DFT results

Task: estimate the LAK result for cadmium carbide (Cd$_{2}$C$_{3}$) (space group C2/m).
Answer: onset of strong absorption (10 per μm) 2.820 eV, reflectance at 589 nm 22.65 %, refractive index at 589 nm 2.809, extinction coefficient at 589 nm 0.130, refractive index at 193 nm 1.625 and extinction coefficient at 193 nm 1.109

Q: What does SevenNet-l3i5 (machine-learned potential) give for lithium manganese bromide (Li$_{2}$MnBr$_{4}$) (space group Cmmm)?
A: The energy of formation is -1.32 eV/atom.